First-principles data

DD-PBE0 on HSE06 geometries gives a Ru interstitial defect (Ru_i) in Si (charge -1, spin 1/2, about D2d symmetry, nucleus: Si with 4 Si at 2.31 to 2.35 Å, 4.75 Å from the atom with the most spin, mean of 4 alike) (remark: the isotropic part lacks core polarization) an isotropic ²⁹Si hyperfine coupling a of 4.29 MHz and an axial ²⁹Si hyperfine coupling b (A∥ = a + 2b) of -0.06 MHz.